Simulation summary

Within LDA, CdHg2S3 (P1) (remark: doubtful: it includes the strain energy of another functional's geometry) is found to have a mixing energy relative to HgS and CdS in the P3221 structure of 5.563 meV per atom.